Calculated properties

Formula & System & Method & Remark & Core-level O 1s binding energy (from the vacuum level of the adsorbate-free surface, calibrated to one measured line) [eV] & Core-level O 1s binding-energy shift (relative to the substrate's own line) [eV] \\
\hline
dried amorphous SiO2 substrate with exposed, strained silicon sites and 1.4 × 10¹⁴ free OH groups per cm² & O atom (bonded to H and C; accepting an H bond from O, donating an H bond to O) of intact adsorbed acetylacetone (enol), coverage = 0.69/nm2 & HSE06 ΔSCF on r²SCAN+rVV10 geometries & its lab check passed, but had no case like this; one small patch, and a learned potential made the glass; the surface is metastable, as it has a lower form; at best metastable, as a reacted form is lower & 539.58 & 1.42 \\